Simulation summary

We ran DFT-PBEsol on MnFe3PtPd (Pmm2) (remark: doubtful) and found that its ΔE_f is 0.0 eV per atom.

When LaSc3As4Se4 (Pm) is calculated with MACE-MPA-0 (machine-learned potential), the volume per atom is 22 A^3/atom.

When rutile-type ruthenium dioxide is calculated with DFT-PBEsol, the density of electronic states g(E) within roughly 0.2 eV on either side of the Fermi level is 0.590 states/eV per atom, the modulus of rigidity (Hill average) is 96.99 GPa, the Hill Young's modulus E_H is 261.4 GPa, the elastic stiffness coefficient c11 is 314.4 GPa, the elastic stiffness coefficient c12 is 271.3 GPa and the elastic stiffness coefficient c13 is 217.2 GPa.

We ran DFT-r2SCAN on NiPtBi3 (P21/m) (at 2 GPa) and found that its volume per atom is 23 A^3/atom.